Simulation summary

r2SCAN on r2SCAN+rVV10 geometries run on bare β-Si3N4 (10-10) surface, surface Si atom (bonded to 3 N; 0.1 Å below the adsorbate-free surface's top heavy atom; one of 2 alike) beside reacted WF6 (split into F4W (on N) and 2 × F (on Si)), adsorbed at an areal density of 0.76/nm² (remark: other products may be lower) finished: Si Bader charge (ground state) = 2.96 e, q_Bader(Si) with the core hole (hole charge included) = 2.81 e
r2SCAN on r2SCAN+rVV10 geometries run on α-cristobalite SiO2(101) with 2.4 OSiMe3 and 2.4 OH per nm², Si atom (bonded to 2 H, and to O of the surface) of intact adsorbed SiH2, coverage 0.61 per nm² (remark: one of several forms of this termination; at best metastable, as a reacted form is lower) finished: Si Bader charge (ground state) = 1.43 e, q_Bader(Si) with the core hole (hole charge included) = 1.23 e, adsorbate Bader electron gain in the core-hole state (overstates charge transfer) = 0.34
r2SCAN on r2SCAN+rVV10 geometries run on bare hexagonal La2O3(0001), Si atom (bonded to N and 3 C; one of 2 alike) of intact adsorbed SiMe3(NHSiMe3), coverage 0.83 per nm² (remark: a little less sure, as it converged slowly) finished: q_Bader(Si) with the core hole (hole charge included) = 2.13 e, adsorbate Bader electron gain in the core-hole state (overstates charge transfer) = 0.09
r2SCAN on r2SCAN+rVV10 geometries run on (0001) face of wurtzite-structure ZnO after hydroxylation, carrying 5.6 OH bridges per nm², Si atom (bonded to 3 H, and to O of the surface) of intact adsorbed SiH4, adsorbed at an areal density of 0.92/nm² (remark: the slab has an unscreened polarization field; at best metastable, as a reacted form is lower; a bond of the surface opens) finished: Si Bader charge (ground state) = 2.75 e, q_Bader(Si) with the core hole (hole charge included) = 2.01 e, adsorbate Bader electron gain in the core-hole state (overstates charge transfer) = 0.65
DFT (r2SCAN) run on 4H-CSi, point defect Au_Si, 4H polytype, charge -3, on the Si site with 4 C at 1.89 to 1.90 Å, atom: Si with 4 C at 1.79 to 1.91 Å, 3.1 Å from the defect finished: net Bader charge on Si in the ground state = 2.74 e, Bader charge difference Δq of Si (defective minus pristine crystal) = 0.01 e
r2SCAN on r2SCAN+rVV10 geometries run on clean (010) face of orthorhombic NiSi (Pnma, shortest axis b), surface Si atom (bonded to 4 Ni and Si, and to I of the adsorbate; level with the adsorbate-free surface's top heavy atom) beside intact adsorbed SiI4, adsorbed at an areal density of 0.89/nm² (remark: the thin slab distorts; the surface is metastable, as it has a lower form; partly dissociated, with a bond stretched by over 18%; at best metastable, as a reacted form is lower) finished: Si Bader charge (ground state) = 0.42 e, q_Bader(Si) with the core hole (hole charge included) = -0.34 e
DFT (r2SCAN) run on monoclinic HfO2(010) with tungsten(110) top and bottom electrodes, added Si atom (bonded to 4 O at 1.70 to 1.94 Å; 2.8 Å into the monoclinic HfO2(010) from the electrode's outer plane) at Si on Hf's site (2.8 Å into the monoclinic HfO2(010) from the electrode's outer plane) in a stack (remark: one small model of the interface; includes a wider rearrangement of the stack; atoms move off their sites) finished: Si Bader charge (ground state) = 2.24 e, on-site electron population difference, core-hole state minus ground state, in bands within ~1 eV of EF = 0.02
r2SCAN on r2SCAN+rVV10 geometries run on Si(100)-(2×1):H,OH with one of each on every dimer and all OH along the same edge of the row, surface Si atom (bonded to H and 2 Si, and to O of the adsorbate; 1.4 Å below the adsorbate-free surface's top heavy atom) beside reacted SOCl2 (split into Cl2S (with no bond to the surface) and O (on Si)), adsorbed at an areal density of 0.85/nm² (remark: the surface is metastable, as it has a lower form; other products may be lower) finished: Si Bader charge (ground state) = 1.52 e, q_Bader(Si) with the core hole (hole charge included) = 0.47 e
r2SCAN on r2SCAN+rVV10 geometries run on pristine C54 TiSi2(001), surface Si atom (bonded to 2 Si and 4 Ti, and to C of the adsorbate; 0.2 Å above the adsorbate-free surface's top heavy atom) beside intact adsorbed CH3, adsorbed at an areal density of 0.64/nm² (remark: the thin slab distorts; the surface is metastable, as it has a lower form) finished: Si Bader charge (ground state) = 0.18 e, q_Bader(Si) with the core hole (hole charge included) = -0.52 e
DFT (r2SCAN) run on trigonal Al3Ni2 (P-3m1), point defect Si_Ni finished: partial charge on silicon from Bader analysis = -1.94 e, μ(Si) = 0 μB, relaxation volume = 5.8 Å³, shortest silicon-aluminum distance = 2.50 Å, shortest silicon-nickel distance = 2.56 Å
r2SCAN on r2SCAN+rVV10 geometries run on pristine (001) facet of m-HfO2, Si atom (in C6H16NSi; bonded to 2 H and N, and to O of the surface) of reacted SiH3(NiPr2) (split into C6H16NSi (on Hf and O) and H (on Hf)), adsorbed at an areal density of 0.95/nm² (remark: the surface is metastable, as it has a lower form; other products may be lower) finished: Si Bader charge (ground state) = 2.91 e, q_Bader(Si) with the core hole (hole charge included) = 2.51 e, adsorbate Bader electron gain in the core-hole state (overstates charge transfer) = 0.29
DFT (r2SCAN) run on Ta4N3 (I4/mmm), Si migration by the interstitial mechanism, vacancy-ordered rock-salt structure finished: Bader charge of Si in the lowest-energy configuration = -0.91 e, μ(Si) in the lowest-energy state = 0 μB, ground-state relaxation volume = 13.8 Å³, shortest Si-Ta distance in the lowest-energy state = 2.34 Å, shortest Si-N distance in the lowest-energy state = 3.03 Å
r2SCAN on r2SCAN+rVV10 geometries run on bare (10-10) face of AlN, Si atom (bonded to N and 3 C; one of 2 alike) of intact adsorbed SiMe3(NHSiMe3), adsorbed at an areal density of 0.59/nm² (remark: at best metastable, as a reacted form is lower) finished: Si Bader charge (ground state) = 2.83 e, q_Bader(Si) with the core hole (hole charge included) = 2.02 e, adsorbate Bader electron gain in the core-hole state (overstates charge transfer) = 0.15
DFT (r2SCAN) run on monoclinic O2Zr (P21/c), (Sc_Zr–Si_Zr) defect complex, charge -1, atom: Si with 4 O at 1.64 to 1.72 Å, part of the defect finished: net Bader charge on Si in the ground state = 3.15 e
DFT (r2SCAN) run on MoC (P-6m2), Si migration by the vacancy mechanism, on Mo's site, paired with a vacancy of Mo finished: Bader charge of Si in the lowest-energy configuration = 2.71 e, μ(Si) in the lowest-energy state = 0 μB, ground-state relaxation volume = 0.1 Å³, shortest Si-C distance in the lowest-energy state = 1.79 Å
r2SCAN on r2SCAN+rVV10 geometries run on bare CoSi2(111), ending in a Si-Co-Si trilayer, surface Si atom (bonded to 3 Co and 3 Si, and to Br of the adsorbate; 0.1 Å below the adsorbate-free surface's top heavy atom; one of 2 alike) beside reacted SiBr4 (split into Br2Si (on Co and Si) and 2 × Br (on Co and Si)), coverage 0.91 per nm² (remark: other products may be lower) finished: Si Bader charge (ground state) = 0.83 e, q_Bader(Si) with the core hole (hole charge included) = -0.13 e, max–min spread in initial-state Si 2p3/2 chemical shifts among like atoms = 0.15 eV
r2SCAN on r2SCAN+rVV10 geometries run on amorphous Al2O3 with 7.2 OH groups/nm², Si atom (in SiH3; bonded to 3 H, and to O of the surface) of the adsorbed product of the step O-H* + SiH3(NiPr2) → O-SiH3* + HNiPr2, adsorbed at an areal density of 0.90/nm² (remark: one small patch, and a learned potential made the glass; the surface is metastable, as it has a lower form; the product may have lower forms) finished: Si Bader charge (ground state) = 2.79 e, q_Bader(Si) with the core hole (hole charge included) = 2.18 e, adsorbate Bader electron gain in the core-hole state (overstates charge transfer) = 0.28